compound & space group & system & method & result \\
\hline
C40 titanium disilicide & - & - & DFT-LDA & average DOS within approximately ±0.2 eV of the Fermi level 0.432 states/eV per atom \\
PtS₂O₈ & C2/m, No. 12 & Sb substitutional on Pt, 1 in 4 & r2SCAN+D3(BJ) & a-axis length 9.755 Å; lattice constant b 6.588 Å; lattice parameter c 4.611 Å; average nearest-neighbor distance at the 6-coordinate dopant site 2.155 Å; relative change in volume per atom 1.230 % \\
Ni₄Pd₄Rh & - & (100) surface slab, about 8 Å thick (on the ordered crystal's own axes), with Au for the outermost Ni & r²SCAN & work function Φ 5.08 eV \\
Ir₂Ti₃Ge₃ & P6̄2m, No. 189 & - & r2SCAN+SOC & formation energy from the elements -0.68 eV per atom \\
BiYSb₄O₈BrCl & I4mm, No. 107 & - & r²SCAN & average volume per atom 16.3 Å³ per atom \\
Ti₆HfSiC₄ & P6̄m2, No. 187 & Zr substitutional on Ti (site 2 of 3), 1 in 24 & GGA-PBEsol & energy of substitution 0.25 eV \\
Sr5Mg & - & (10-10) film, about 12 Å thick ({11-20} on the underlying hexagonal axes), with Cd for the outermost Sr & GGA-PBEsol & average distance from each atom to its closest neighbor 3.443 Å; vertical height h between the lowest and highest atoms 10.09 Å; first-neighbor distance from a substitutional site to the film's host atoms 3.022 Å \\
La₄SbSe₂S & Imma, No. 74 & neutral La monovacancy (next to 2 S, 1 Sb and 3 Se), 32-atom cell & optPBE-vdW & average DOS within approximately ±0.4 eV of the Fermi level 0.520 states/eV per atom \\